formula; symmetry; system; functional; remark; enthalpy of formation [eV per atom]
MgVF5; C2/c; -; DFT-PBEsol; -; -3.05
Cs2PdF3Br; Amm2; -; DFT-HSE06; -; -2.10
NiPdIn2; Pmmm, orthorhombic; Pmmm order; SevenNet-0 (machine-learned potential); -; -0.31
Zr2WRu3Si3; Amm2; -; OFR2; doubtful: it includes the strain energy of another functional's geometry; -0.70
TiPdSi; Pnma, orthorhombic; -; DFT-HSE06; -; -0.96
TlPbI3; Pnma, orthorhombic; -; PET-MAD-S 1.6 (machine-learned potential); -; -0.92
TaMoCo4; P-3m1; -; DFT-PBEsol; -; -0.15
Hf3Zr3PtSb2; P-62m, hexagonal; -; DFT (LDA); doubtful: it includes the strain energy of another functional's geometry; -0.75
Al3LuSc2O9; P3m1; -; MACE-MPA-0 (machine-learned potential); -; -3.18
Cs2FeF5; P4/mmm; -; DFT-PBEsol; -; -2.54
Ni2MoGe2Si4; C222, orthorhombic; -; PET-OMat-S (machine-learned potential); -; 0.05
SnZn5Se2Te4; P3m1; -; DFT-PBEsol; -; -0.37
Ba2SrCaS4; Imma; -; DFT-r2SCAN; -; -2.41
B7Bi3As2Sb2; R3m, rhombohedral; -; DFT-PBEsol; -; 0.52
CaMgPb2P4; Ama2, orthorhombic; -; MACE-MPA-0 (machine-learned potential); -; -0.12
SnGeAs2; I-42d, tetragonal; -; DFT-r2SCAN; doubtful: it relaxed to a cell whose proportions differ from the given one's by over 8%; 0.16
BeHg6Te7; R3, rhombohedral; -; WC; doubtful: it includes the strain energy of another functional's geometry; -0.13
Nb3TiSi2Sn2; P-6m2, hexagonal; -; DFT-HSE06; -; -0.32
CsTlSe; P4/nmm; -; DFT-HSE06; -; -0.77
VTaCTe2; P3m1, trigonal; -; r²SCAN+D3(BJ); -; -0.49
Ga2AlPAs2; Imm2, orthorhombic; -; rSCAN; doubtful: it includes the strain energy of another functional's geometry; -0.55
AlGaSSe2; Cm, monoclinic; Cm order with 57% unlike pairs; PET-OMAD-S (machine-learned potential); -; -0.73
Mg2Cd2ZnSe5; Cm, monoclinic; -; DFT-PBEsol; -; -0.83
ThTlCuSe3; Cmcm, orthorhombic; -; MACE-MPA-0 (machine-learned potential); -; -1.08